First-principles data

crystal, symmetry, case, method, remark, result
NbMo3S8, Pmm2, under +4.5% shear between [100] and [001], r2SCAN+D3(BJ), -, average nearest-neighbor distance ⟨dNN⟩ 2.396 Å; shortest Mo–neighbor distance in the first coordination shell 2.391 Å; distance from Mo to its farthest first-shell neighbor 2.429 Å
Mn2SO4, P2/c, on the lattice of Zn2SO4, DFT-PBE, -, average nearest-neighbor distance ⟨dNN⟩ 1.666 Å; average distance from the Mn site to its 4 nearest neighbors 2.265 Å
SiC (silicon carbide), R-3m, "under uniaxial strain of +1.6% in the [11-20] direction, other dimensions fixed", DFT-PBE, -, average nearest-neighbor distance ⟨dNN⟩ 1.765 Å; shortest C–neighbor distance in the first coordination shell 1.617 Å; distance from C to its farthest first-shell neighbor 1.617 Å
Hf3WO8, P-4m2, -, DFT-PBEsol, doubtful, average nearest-neighbor distance ⟨dNN⟩ 2.091 Å; average distance from the W site to its 4 nearest neighbors 2.058 Å
Ba2Ge, Pnma, "under uniaxial strain of +2% in the [100] direction, other dimensions fixed", DFT-PBE, -, average nearest-neighbor distance ⟨dNN⟩ 3.377 Å; shortest Ba–neighbor distance in the first coordination shell 3.361 Å; distance from Ba to its farthest first-shell neighbor 3.694 Å
WTiO4, Cmmm, under +1.2% shear between [100] and [010], DFT-PBE, -, average nearest-neighbor distance ⟨dNN⟩ 1.991 Å; shortest O–neighbor distance in the first coordination shell 1.969 Å; distance from O to its farthest first-shell neighbor 2.030 Å
Fe7Co, P2/m, "under uniaxial strain of -3% in the [010] direction, other dimensions fixed", DFT-PBEsol, -, average nearest-neighbor distance ⟨dNN⟩ 2.369 Å; shortest Co–neighbor distance in the first coordination shell 2.370 Å; distance from Co to its farthest first-shell neighbor 2.420 Å
CrSbS3 (chromium antimony trisulfide), -, "free-standing 2D crystal, under an in-plane biaxial strain of -2.4%", DFT-PBEsol, -, average nearest-neighbor distance ⟨dNN⟩ 2.385 Å; vertical distance between the top and bottom atoms 6.418 Å; shortest S–neighbor distance in the first coordination shell 2.209 Å; distance from S to its farthest first-shell neighbor 2.611 Å